Relaxed structures from a DFT study of N on O's site near the interface of Al2O3 on GaN(0001)

They can include metastable forms and reference structures, such as a clean host or a free molecule. Learned potentials proposed many of the starting structures, and made any amorphous part.

A periodic cell (Al104Ga150H8N151O157, charge +1), relaxed in HSE06:
570
Lattice="11.037 11.47 0 -11.92 11.47 0 -0.3313 -0.3754 23.6772" pbc="T T T"
N -3.615 5.5 0.05
N 0.802 10.094 0.045
N -4.063 16.96 0.048
N 0.346 21.548 0.04
N 2.523 3.996 0.089
N -0.524 4.786 0.138
N -3.182 13.922 0.117
N 8.301 13.926 0.123
N 2.087 15.481 0.069
N -0.968 16.249 0.129
N 0.332 1.681 0.201
N 4.743 6.261 0.166
N 6.954 8.549 0.159
N -4.509 8.556 0.155
N -7.574 9.358 0.192
N 3.901 9.367 0.189
N -5.383 11.639 0.235
N 6.097 11.643 0.24
N -0.103 13.161 0.197
N 4.309 17.739 0.181
N 1.684 7.061 0.261
N -1.425 7.834 0.291
N -2.315 10.892 0.287
N 9.146 10.88 0.294
N 1.239 18.532 0.26
N -1.885 19.296 0.305
Ga -8.939 10.619 0.742
Ga 2.55 10.633 0.747
Ga -6.768 12.947 0.674
Ga 4.722 12.958 0.675
Ga -9.766 13.654 0.708
Ga 1.72 13.673 0.695
Ga -4.572 15.203 0.676
Ga 6.917 15.209 0.679
Ga -1.003 3.006 0.779
Ga 1.227 5.241 0.808
Ga -1.899 6.008 0.806
Ga -4.922 6.754 0.776
Ga 3.483 7.573 0.819
Ga 0.348 8.362 0.836
Ga -5.811 9.826 0.826
Ga 5.666 9.829 0.828
Ga -0.505 11.342 0.803
Ga -3.623 12.198 0.85
Ga -1.447 14.477 0.772
Ga -7.612 15.936 0.751
Ga 3.869 15.941 0.751
Ga 0.783 16.711 0.797
Ga -2.348 17.467 0.806
Ga -5.37 18.215 0.773
Ga 3.035 19.042 0.824
Ga -0.108 19.822 0.838
Ga -0.961 22.8 0.799
Ga -2.788 9.085 0.882
Ga 8.676 9.078 0.894
Ga 7.858 12.2 0.859
N 2.108 2.203 2.679
N -0.978 2.975 2.731
N 4.302 4.492 2.715
N -4.949 6.792 2.734
N 6.525 6.789 2.735
N -8.944 10.624 2.709
N 2.542 10.629 2.714
N -0.523 11.381 2.744
N 10.949 11.376 2.744
N -6.742 12.915 2.666
N 4.746 12.919 2.666
N 1.672 13.681 2.668
N -1.423 14.447 2.722
N -4.531 15.201 2.676
N 6.956 15.204 2.681
N 3.865 15.966 2.714
N 0.784 16.738 2.741
N 1.227 5.267 2.752
N -1.866 6.022 2.758
N 3.436 7.566 2.759
N 0.355 8.336 2.774
N -2.754 9.095 2.807
N 8.716 9.093 2.816
N -5.834 9.859 2.762
N 5.647 9.86 2.765
N -3.637 12.166 2.776
N 7.845 12.166 2.786
N -2.314 17.487 2.756
N 2.992 19.037 2.76
N -0.094 19.803 2.772
Ga -8.493 12.407 3.345
Ga 2.992 12.418 3.335
Ga -0.087 13.179 3.35
Ga -6.286 14.688 3.333
Ga 5.198 14.692 3.33
Ga 0.351 1.697 3.364
Ga 2.547 3.975 3.361
Ga -0.538 4.751 3.386
Ga -3.64 5.504 3.358
Ga 4.76 6.273 3.359
Ga 1.673 7.048 3.395
Ga -1.42 7.809 3.389
Ga -4.525 8.575 3.398
Ga 6.951 8.57 3.409
Ga -7.614 9.362 3.369
Ga 3.871 9.361 3.368
Ga 0.797 10.118 3.4
Ga -2.302 10.892 3.386
Ga 9.175 10.886 3.403
Ga -5.418 11.66 3.364
Ga 6.065 11.66 3.369
Ga -3.199 13.96 3.365
Ga 8.284 13.958 3.376
Ga 2.106 15.455 3.356
Ga -0.981 16.226 3.382
Ga -4.085 16.971 3.359
Ga 4.319 17.749 3.356
Ga 1.226 18.518 3.391
Ga -1.867 19.275 3.391
Ga 0.349 21.585 3.403
N 0.345 1.696 5.325
N 2.536 3.985 5.322
N -0.539 4.751 5.342
N -3.633 5.523 5.313
N 4.754 6.29 5.316
N -1.417 7.814 5.348
N -4.517 8.596 5.341
N -7.618 9.365 5.321
N 3.87 9.361 5.322
N -2.3 10.892 5.334
N -5.408 11.66 5.315
N 6.074 11.657 5.321
N -8.503 12.412 5.307
N 2.984 12.42 5.296
N -0.095 13.179 5.308
N -3.186 13.949 5.321
N 8.296 13.944 5.336
N -6.286 14.7 5.297
N 5.2 14.702 5.293
N 2.097 15.465 5.316
N -0.98 16.23 5.335
N -4.077 16.991 5.313
N 4.316 17.769 5.311
N 1.218 18.52 5.339
N -1.863 19.284 5.342
N 0.337 21.581 5.349
N 1.661 7.047 5.352
N 6.96 8.592 5.354
N 0.784 10.113 5.352
N 9.179 10.887 5.353
Ga 4.306 4.501 5.933
Ga -4.951 6.804 5.943
Ga -8.052 7.576 5.944
Ga 3.437 7.573 5.943
Ga -6.742 12.923 5.948
Ga 4.747 12.927 5.945
Ga -4.523 15.214 5.948
Ga 6.961 15.214 5.948
Ga 3.872 15.979 5.92
Ga -0.093 -0.081 5.997
Ga 2.099 2.205 5.982
Ga -0.972 2.964 5.982
Ga 1.221 5.256 5.979
Ga -1.871 6.021 5.955
Ga 6.526 6.798 5.951
Ga 0.343 8.328 5.981
Ga -2.743 9.106 5.952
Ga 8.741 9.096 5.974
Ga -5.852 9.878 5.951
Ga 5.635 9.878 5.965
Ga -8.941 10.636 5.974
Ga 2.556 10.643 5.951
Ga -0.538 11.406 5.961
Ga -3.639 12.163 5.95
Ga 7.841 12.154 5.97
Ga 1.663 13.684 5.962
Ga -1.419 14.447 5.964
Ga 0.779 16.74 5.98
Ga -2.315 17.501 5.96
Ga -0.102 19.796 5.986
N 2.089 2.212 7.949
N -0.961 2.96 7.948
N -4.071 3.75 7.9
N 4.295 4.517 7.883
N -1.875 6.019 7.913
N -4.937 6.83 7.89
N 6.533 6.819 7.898
N -8.059 7.588 7.894
N 3.43 7.583 7.899
N -2.726 9.113 7.905
N 8.758 9.099 7.926
N -5.854 9.894 7.899
N 5.628 9.895 7.919
N -8.955 10.64 7.925
N 2.554 10.651 7.901
N -0.53 11.407 7.917
N 7.839 12.146 7.93
N -3.632 12.154 7.905
N -6.756 12.929 7.897
N 4.737 12.934 7.895
N 1.655 13.687 7.925
N -1.414 14.444 7.925
N -4.521 15.218 7.898
N 3.872 15.994 7.866
N -2.321 17.501 7.91
N -0.1 19.79 7.941
N -0.084 -0.089 7.955
N 1.209 5.261 7.956
N 0.344 8.327 7.97
N 0.771 16.743 7.953
Ga -2.746 2.463 8.532
Ga -3.647 5.534 8.547
Ga -6.716 6.319 8.472
Ga 4.767 6.3 8.492
Ga 1.696 7.035 8.528
Ga -1.459 7.794 8.522
Ga -4.511 8.636 8.504
Ga 6.974 8.621 8.513
Ga -7.623 9.377 8.534
Ga 3.863 9.372 8.539
Ga 0.802 10.152 8.52
Ga -5.413 11.685 8.543
Ga -3.192 13.94 8.529
Ga -6.297 14.711 8.506
Ga 5.189 14.716 8.501
Ga 2.128 15.47 8.53
Ga 0.345 1.67 8.638
Ga 2.556 3.986 8.569
Ga -0.573 4.751 8.587
Ga -10.695 10.089 8.613
Ga -2.292 10.901 8.556
Ga 9.187 10.884 8.583
Ga 6.058 11.687 8.577
Ga -8.507 12.41 8.589
Ga 2.988 12.427 8.568
Ga -0.102 13.175 8.594
Ga -1.02 16.237 8.569
Ga -4.08 17.003 8.551
Ga 1.232 18.537 8.572
Ga -1.86 19.266 8.58
N -6.698 6.348 10.391
N 4.767 6.323 10.418
N -4.481 8.695 10.438
N 6.98 8.668 10.445
N -6.306 14.733 10.435
N 5.184 14.739 10.432
N -2.745 2.473 10.467
N 2.565 4.009 10.542
N -3.669 5.549 10.512
N -1.441 7.769 10.519
N -7.628 9.395 10.474
N 3.841 9.379 10.486
N 0.82 10.11 10.501
N -2.251 10.91 10.509
N 9.202 10.891 10.536
N -5.426 11.735 10.488
N 6.014 11.74 10.549
N -8.533 12.412 10.548
N 2.955 12.424 10.525
N -3.187 13.946 10.467
N 2.163 15.473 10.493
N -1.046 16.236 10.543
N -4.109 17.005 10.512
N -1.858 19.23 10.532
N 0.34 1.634 10.64
N -0.604 4.752 10.569
N 1.691 7.039 10.563
N -10.682 10.023 10.577
N -0.107 13.15 10.585
N 1.259 18.51 10.559
Ga 0.334 8.319 10.79
Ga -4.092 3.731 11.041
Ga -4.974 6.894 11.045
Ga 0.778 16.701 11.005
Ga -1.01 2.923 11.143
Ga 4.36 4.56 11.083
Ga 1.195 5.24 11.102
Ga 6.509 6.866 11.053
Ga -7.988 7.608 11.082
Ga 3.495 7.592 11.106
Ga 8.765 9.107 11.093
Ga -2.713 9.156 11.102
Ga -5.853 9.946 11.054
Ga 5.632 9.918 11.063
Ga -1.458 14.433 11.133
Ga -4.544 15.198 11.052
Ga 3.94 16.059 11.053
Ga 2.11 2.227 11.225
Ga -8.949 10.621 11.211
Ga 2.563 10.65 11.2
Ga -0.506 11.341 11.238
Ga -3.643 12.169 11.159
Ga 7.833 12.161 11.16
Ga -6.774 12.991 11.159
Ga 4.666 13.04 11.207
Ga 1.669 13.714 11.158
Ga -0.11 19.71 11.247
Ga -1.948 6.008 11.261
Ga -11.997 11.26 11.308
Ga -2.39 17.501 11.271
H -3.568 12.112 12.699
H 7.9 12.183 12.702
O 6.576 7.331 12.825
O -4.876 7.441 12.8
O 0.655 16.473 12.835
O 0.986 5.117 12.937
O 3.837 7.448 12.911
O -7.567 7.54 12.878
O -2.354 9.021 12.943
O 5.342 9.9 12.879
O -6.139 10.045 12.868
O -4.622 14.833 12.873
O 6.861 14.821 12.865
O -7.207 16.193 12.935
O 4.398 16.331 12.873
O -2.869 20.401 12.917
O -0.147 10.819 13.036
O -7.09 13.327 12.952
O 4.198 13.597 12.974
O 1.381 13.878 12.996
O 1.835 2.511 13.067
O -1.105 2.955 13.075
O -2.463 6.122 13.12
O -8.935 10.815 13.099
O 2.618 10.896 13.08
O -1.532 14.493 13.068
O -2.886 17.583 13.133
O -0.234 19.287 13.138
O -0.7 22.126 13.096
Al -3.313 7.691 13.591
Al 5.185 14.873 13.746
Al -3.793 19.108 13.661
Al 0.467 3.562 13.833
Al 5.295 8.284 13.81
Al -6.17 8.432 13.79
Al -6.341 14.736 13.755
Al 0.094 15.013 13.777
Al -2.776 2.799 13.853
Al 4.193 10.759 13.941
Al -7.315 10.962 13.938
Al -3.203 14.397 13.878
Al 3.631 17.567 13.909
Al 0.41 17.836 13.925
Al 3.979 6.008 13.953
Al -0.844 9.526 14.077
Al -1.369 20.618 14.072
Al 0.725 6.264 14.292
Al -10.36 11.037 14.325
Al 1.215 11.408 14.299
N -0.358 7.752 14.4
Al 2.555 13.975 14.366
Al -9.122 13.835 14.581
O 8.188 12.727 14.75
O 2.018 17.693 14.72
O -4.408 8.619 14.832
O 6.941 8.571 14.845
O -3.275 12.829 14.766
O -0.382 4.973 14.912
Al -2.213 5.588 14.886
O 2.42 6.128 14.857
O -0.717 16.751 14.857
Al -2.564 17.204 14.917
O 5.09 6.79 15.047
O -6.356 6.913 15.044
O 4.239 9.328 14.983
O -7.167 9.469 14.968
O 5.051 11.902 14.953
O -6.369 11.956 15.043
O -7.822 15.014 15.026
O 3.717 15.246 14.973
O -1.666 7.407 15.097
O -0.074 12.465 15.07
O -2.314 19.084 15.102
O 0.415 0.695 15.185
O -2.589 3.902 15.174
O 9.412 10.192 15.204
O -8.854 12.171 15.221
O 2.591 12.374 15.2
O 6.157 14.398 15.224
O -5.278 14.46 15.235
O -2.95 15.498 15.182
O 0.241 20.985 15.232
O 0.86 9.999 15.303
O -1.977 10.332 15.255
O 1.038 14.703 15.289
O 1.32 3.06 15.41
Al 9.69 11.903 15.367
Al -1.768 12.094 15.404
O -3.948 5.89 15.622
Al 6.545 12.59 15.565
Al -4.891 12.665 15.608
O -4.378 17.411 15.693
Al 7.925 9.605 15.921
Al -3.45 9.645 15.954
Al -4.914 7.316 16.093
Al 6.474 7.288 16.134
Al -4.049 4.15 16.31
Al -4.46 15.699 16.296
O 7.208 11.049 16.528
Al -7.403 12.3 16.523
Al 4.023 12.324 16.464
Al 2.051 18.011 16.455
Al 2.373 6.435 16.606
O -4.193 11.077 16.568
Al 0.263 13.59 16.592
Al -0.535 16.682 16.649
Al 0.607 1.86 16.66
Al -0.249 4.892 16.701
Al 4.019 9.113 16.677
Al -7.334 9.184 16.654
Al 3.89 15.477 16.721
O -1.169 1.339 16.85
O -8.784 8.23 16.824
O -1.541 13.048 16.846
Al -7.571 15.397 16.755
O 0.336 18.203 16.786
O 0.699 6.286 16.915
O 2.499 8.188 16.856
Al 1.014 9.258 16.855
Al 0.503 20.337 16.872
O -1.807 5.719 16.991
O -3.37 8.215 16.997
O -2.152 17.327 16.994
Al -2.362 19.095 17.022
Al -1.741 7.503 17.107
O 7.913 8.265 17.091
O -5.738 12.911 17.226
O 5.678 12.859 17.174
O 5.273 8 17.348
O -6.054 8.083 17.343
O -8.099 13.803 17.315
O 3.395 13.877 17.267
O -0.643 8.873 17.401
O 3.928 10.742 17.415
O -5.999 15.978 17.391
O 5.478 15.996 17.376
O 2.762 16.717 17.405
O 3.241 5.175 17.47
O -7.452 10.754 17.488
O -0.268 15.174 17.487
O -1.208 20.356 17.45
O -0.089 3.406 17.569
O -2.999 3.732 17.791
O -3.405 15.317 17.776
Al -1.904 2.388 18.035
Al -4.764 11.81 18.083
Al 6.686 11.8 18.052
O -10.411 12.789 18.128
O 1.083 12.919 18.096
Al -2.406 13.935 18.052
O -9.952 9.758 18.454
O 1.565 9.904 18.489
Al -2.428 5.273 18.716
O 8.039 12.593 18.747
Al -2.858 16.845 18.721
O -3.411 12.635 18.757
O -1.741 7.169 18.973
Al -8.632 13.754 19
Al 2.885 13.815 18.958
Al -6.38 7.684 19.05
Al 5.051 7.663 19.079
Al -1.15 9.345 19.075
O -2.252 18.692 19.051
Al -1.669 20.739 19.14
O 5.873 10.769 19.225
Al -10.397 11.363 19.192
Al 1.11 11.506 19.196
Al -6.037 16.102 19.222
Al 5.45 16.107 19.208
O -2.76 10.099 19.341
Al 4.056 10.649 19.331
O -5.54 10.779 19.273
O -0.613 11.062 19.269
O -1.087 22.447 19.339
Al 0.284 3.4 19.439
O 2.105 3.632 19.371
Al 2.923 5.278 19.4
O -6.823 6.018 19.397
O -7.716 8.799 19.43
O 3.725 8.807 19.395
O 8.661 10.092 19.393
Al -7.362 10.634 19.383
Al -0.103 14.973 19.359
O 1.729 15.16 19.387
Al 2.49 16.813 19.38
O 1.203 18.103 19.437
O -0.768 4.913 19.46
O 4.638 6.001 19.46
O 1.678 6.631 19.451
O -1.349 13.709 19.474
O -1.214 16.44 19.458
O -0.95 2.136 19.551
Al 1.926 8.45 19.635
O -8.522 12.034 19.613
O 2.953 12.096 19.581
O -3.942 5.185 19.716
Al 9.391 11.915 19.701
Al -2.031 11.997 19.685
O -7.132 14.74 19.688
O 4.383 14.741 19.679
O -4.389 16.663 19.722
Al 1.502 19.899 19.659
Al -0.184 6.636 19.809
O -4.962 8.092 19.944
O 6.473 8.091 19.947
Al -4.326 9.675 19.877
Al 7.08 9.685 19.882
Al -0.661 18.138 19.86
O 0.11 8.498 20.052
O -0.34 19.954 20.12
O -10.331 11.143 21.131
O 1.132 11.213 21.134
O 0.522 3.592 21.341
O 3.031 5.11 21.313
O -7.488 10.605 21.337
O 3.951 10.618 21.305
O 0.1 15.105 21.303
O 2.611 16.631 21.305
O -2.583 12.104 21.408
O 8.849 12.074 21.43
O -5.19 13.559 21.35
O 6.293 13.567 21.362
O -9.432 8.621 21.475
O 2.025 8.656 21.459
O -6.122 16.232 21.541
O 5.365 16.25 21.539
O -2.516 3.854 21.599
O -0.69 6.308 21.551
O -4.198 9.746 21.64
O -8.525 13.732 21.551
O 2.975 13.759 21.56
Al -6.687 14.403 21.569
Al 4.802 14.414 21.567
O -2.961 15.318 21.592
O -1.157 17.775 21.584
Al -3.874 5.124 21.67
O -3.442 6.914 21.73
O 4.807 7.641 21.747
O 7.207 9.752 21.65
Al -8.76 11.899 21.671
Al 2.721 11.935 21.681
Al -4.325 16.592 21.663
O -3.921 18.383 21.74
O -6.631 7.639 21.752
O -1.422 9.267 21.751
Al 0.485 9.61 21.772
Al 1.803 15.124 21.847
O -1.916 20.715 21.76
Al 0.028 21.034 21.768
Al 2.228 3.616 21.879
Al -0.874 4.513 21.934
Al -4.832 8.064 21.896
Al 6.612 8.06 21.899
Al -3.58 13.603 21.912
Al 7.906 13.595 21.912
Al -1.314 15.976 21.923
Al 4.467 5.888 21.976
Al -7.811 8.988 22.014
Al 3.648 9.007 22.01
Al 4.044 17.371 22.001
Al -1.834 7.525 22.142
Al -2.688 10.479 22.147
Al 8.741 10.455 22.154
Al -2.314 18.986 22.158
H -0.024 1.289 22.86
H 1.347 6.711 22.92
H -5.683 11.235 22.894
H 5.808 11.237 22.899
H -0.457 12.764 22.855
H 0.908 18.188 22.92
N -8.834 11.972 23.653
N 2.654 11.986 23.655
N -6.667 14.329 23.655
N 4.821 14.34 23.661
